Within scalar-relativistic Hartree-Fock, a pair of neutral C and P atoms in vacuum (lowest electronic state found, relative to the separate atoms) (remark: not checked against measurements) is found to have a pair interaction energy at an interatomic distance of 0.7 Å of 99.21 eV, a pair interaction energy at an interatomic distance of 0.8 Å of 64.56 eV, a pair interaction energy at an interatomic distance of 0.9 Å of 39.04 eV, a pair interaction energy at an interatomic distance of 1 Å of 21.62 eV, a pair interaction energy at an interatomic distance of 1.1 Å of 10.50 eV and a pair interaction energy at an interatomic distance of 1.2 Å of 3.811 eV. a pair of neutral Ca and Ba atoms in vacuum (lowest electronic state found, relative to the separate atoms) was studied in scalar-relativistic PBE0 (remark: not checked against measurements), where its pair interaction energy at an interatomic distance of 1.3 Å equals 64.17 eV, its pair interaction energy at an interatomic distance of 1.4 Å equals 46.30 eV, its pair interaction energy at an interatomic distance of 1.5 Å equals 33.44 eV, its pair interaction energy at an interatomic distance of 1.6 Å equals 24.27 eV, its pair interaction energy at an interatomic distance of 1.8 Å equals 12.81 eV and its pair interaction energy at an interatomic distance of 2 Å equals 6.785 eV. a pair of neutral N and Fe atoms in vacuum (lowest electronic state found, relative to the separate atoms) was studied in scalar-relativistic MP2 (remark: not checked against measurements; far from CCSD(T), as second order isn't enough), where its pair interaction energy at an interatomic distance of 1 Å equals 12.89 eV, its pair interaction energy at an interatomic distance of 1.1 Å equals 4.705 eV, its pair interaction energy at an interatomic distance of 1.2 Å equals -0.107 eV, its pair interaction energy at an interatomic distance of 1.3 Å equals -2.802 eV and its pair interaction energy at an interatomic distance of 1.4 Å equals -3.472 eV. Within scalar-relativistic r2SCAN, an isolated pair of neutral Cs and Bi atoms (lowest electronic state found, relative to the separate atoms) (remark: not checked against measurements) is found to have a pair interaction energy at an interatomic distance of 0.4 Å of 9535.6 eV, a pair interaction energy at an interatomic distance of 0.45 Å of 6725.7 eV, a pair interaction energy at an interatomic distance of 0.5 Å of 4902.7 eV, a pair interaction energy at an interatomic distance of 0.6 Å of 2737.1 eV, a pair interaction energy at an interatomic distance of 0.7 Å of 1604.3 eV and a pair interaction energy at an interatomic distance of 0.8 Å of 993.7 eV. Within scalar-relativistic Hartree-Fock, a pair of neutral Li and Cu atoms in vacuum (lowest electronic state found, relative to the separate atoms) (remark: not checked against measurements) is found to have a pair interaction energy at an interatomic distance of 0.07 Å of 10675.4 eV, a pair interaction energy at an interatomic distance of 0.1 Å of 6258.2 eV, a pair interaction energy at an interatomic distance of 0.125 Å of 4374.6 eV, a pair interaction energy at an interatomic distance of 0.15 Å of 3198.5 eV, a pair interaction energy at an interatomic distance of 0.2 Å of 1839.8 eV and a pair interaction energy at an interatomic distance of 0.25 Å of 1126.5 eV. Within scalar-relativistic MP2, an isolated pair of neutral Be and Rh atoms (lowest electronic state found, relative to the separate atoms) (remark: not checked against measurements) is found to have a pair interaction energy at an interatomic distance of 0.9 Å of 45.22 eV, a pair interaction energy at an interatomic distance of 1 Å of 26.28 eV, a pair interaction energy at an interatomic distance of 1.1 Å of 14.95 eV, a pair interaction energy at an interatomic distance of 1.2 Å of 8.235 eV, a pair interaction energy at an interatomic distance of 1.3 Å of 3.925 eV and a pair interaction energy at an interatomic distance of 1.4 Å of 0.934 eV. Within scalar-relativistic ωB97M-V, a pair of neutral Ne and Na atoms in vacuum (lowest electronic state found, relative to the separate atoms) (remark: not checked against measurements) is found to have a pair interaction energy at an interatomic distance of 0.1 Å of 8370.0 eV, a pair interaction energy at an interatomic distance of 0.125 Å of 5876.2 eV, a pair interaction energy at an interatomic distance of 0.15 Å of 4343.4 eV, a pair interaction energy at an interatomic distance of 0.2 Å of 2629.6 eV, a pair interaction energy at an interatomic distance of 0.25 Å of 1711.4 eV and a pair interaction energy at an interatomic distance of 0.3 Å of 1147.8 eV. Within scalar-relativistic CCSD(T), a pair of neutral Te and Lu atoms in vacuum (lowest electronic state found, relative to the separate atoms) (remark: not checked against measurements) is found to have a pair interaction energy at an interatomic distance of 2 Å of 1.878 eV, a pair interaction energy at an interatomic distance of 2.2 Å of -1.870 eV and a pair interaction energy at an interatomic distance of 2.4 Å of -3.451 eV. Within scalar-relativistic CCSD(T), an isolated pair of neutral Ne and Cl atoms (lowest electronic state found, relative to the separate atoms) (remark: not checked against measurements) is found to have a pair interaction energy at an interatomic distance of 0.45 Å of 624.3 eV, a pair interaction energy at an interatomic distance of 0.5 Å of 480.4 eV, a pair interaction energy at an interatomic distance of 0.6 Å of 271.4 eV, a pair interaction energy at an interatomic distance of 0.7 Å of 155.0 eV, a pair interaction energy at an interatomic distance of 0.8 Å of 92.03 eV and a pair interaction energy at an interatomic distance of 0.9 Å of 57.08 eV. an isolated pair of neutral Rb atoms (lowest electronic state found, relative to the separate atoms) was studied in scalar-relativistic ωB97M-V (remark: not checked against measurements), where its pair interaction energy at an interatomic distance of 3.5 Å equals -0.411 eV. a pair of neutral La and W atoms in vacuum (lowest electronic state found, relative to the separate atoms) was studied in scalar-relativistic r2SCAN (remark: not checked against measurements), where its pair interaction energy at an interatomic distance of 0.4 Å equals 8751.0 eV, its pair interaction energy at an interatomic distance of 0.45 Å equals 6052.6 eV, its pair interaction energy at an interatomic distance of 0.5 Å equals 4336.3 eV, its pair interaction energy at an interatomic distance of 0.6 Å equals 2375.9 eV, its pair interaction energy at an interatomic distance of 0.7 Å equals 1356.7 eV and its pair interaction energy at an interatomic distance of 0.8 Å equals 802.2 eV. a pair of neutral Si and Tl atoms in vacuum (lowest electronic state found, relative to the separate atoms) was studied in scalar-relativistic ωB97M-V (remark: not checked against measurements; lacks spin-orbit coupling, which matters here), where its pair interaction energy at an interatomic distance of 1.6 Å equals 10.00 eV, its pair interaction energy at an interatomic distance of 1.8 Å equals 3.471 eV, its pair interaction energy at an interatomic distance of 2 Å equals 0.543 eV, its pair interaction energy at an interatomic distance of 2.2 Å equals -1.100 eV and its pair interaction energy at an interatomic distance of 2.4 Å equals -1.788 eV.